reaction Co(acac)* → Co(CH3C(O)CC(CH3)O)* + H* on Co/Si-terminated CoSi2(110), acac: acetylacetonate / r²SCAN+rVV10//rev-vdW-DF2 (remark: this method puts whole depositions too far uphill) / ΔE_r (each adsorbed species calculated separately) -0.09 eV
reaction Si(CH3)2(CHCH2)* → Si(CH3)2* + CH2CH* on Al/Cu-terminated θ-CuAl2(101) / r²SCAN+rVV10//rev-vdW-DF2 (remark: not checked against measurements) / ΔE_r (each adsorbed species calculated separately) -0.02 eV
CH3C(O)CC(CH3)O* → CH3CCC(CH3)O* + O* on Al/Rh-terminated RhAl(110) with 5.9 O/nm² preadsorbed, 1.01 nm² cell / RPBE//rev-vdW-DF2 (remark: not checked against measurements; the surface itself rearranges) / ΔE_r (each adsorbed species calculated separately) -0.08 eV
vitreous As2Se3, reaction As-Se + HF → As-F + H-Se of one molecule with one As-Se bond, at one 2.43 Å bond picked for a low product, with the attacked As bonded to 3 Se, and the leaving Se to 2 As at an angle of 88° to the bond / r²SCAN+rVV10 (remark: this method missed its lab check on reaction energies; a learned potential made the glass) / energy change on reaction, starting from the free gas and the gas-free glass (negative when favoured) 0.01 eV